Calculated properties

Crystal & Space group & Method & Largest atom-resolved magnetic moment [μB] & Volume magnetization μ0M [T] & Magnitude of the spin polarization at the Fermi level [%] & Energy of the lowest non-ferromagnetic order relative to the ferromagnetic state [meV per magnetic atom] \\
\hline
TaNb2Se5 & P6_3/mmc & r2SCAN+rVV10 & 0.38 & 0.00 & 0.00 & -29 \\